Within DD-RSH-CAM, a rhenium-for-strontium substitution in cubic perovskite strontium titanate is found to have a closest rhenium–oxygen distance, charge state +1 of 1.93 angstrom and a displacement of Re from the lattice site in charge state +1 of 1.12 angstrom.